| formula | space group | case | theory | electron affinity [eV] |
|---|---|---|---|---|
| ordered In0.25Ga0.25Al0.5P0.5Sb0.5(010) | Cm | 8.3-Å-thick slab | PBEsol+D3(BJ) | 3.68 |